crystal; space group; case; theory; remark; result
alpha-quartz SiO2; P3221; Al at the Si position paired with Al at the Si position, minimum-energy configuration at every charge state; hybrid DFT (HSE06); not checked against measurements; "relaxation volume (charge state +1, electron reservoir at the VBM) 22.3 Å^3; relaxation volume at charge +1, Fermi level at the bottom of the conduction band 39.1 Å^3"
(0001)-oriented wurtzite Al0.67Sc0.33N between short-circuited titanium-terminated TiN(111) electrodes; -; 8 cation planes thick, ordered alloy with zigzag chains of the rarer cation, rock-salt TiN strained to fit the film, abrupt single-domain model, polarized from bottom to top, with one added H atom in the layer of cation plane 6 from the bottom, one per 55 Å², neutral cell, planes counted from the interface that the polarization points away from; r2SCAN+rVV10; "not checked against measurements; the electrode is strained by up to 5.6%"; "out-of-plane polar shift between the cation and anion sublattices at cation layer 7 0.59 Å; out-of-plane polar shift between the cation and anion sublattices at cation layer 8 0.63 Å"